Computed values

[r2SCAN+rVV10] Bi2O5S (Cc): atomic volume = 13.9 Å³ per atom
[r2SCAN meta-GGA] MgNdO6OsPb (P21): bulk modulus B = 153 GPa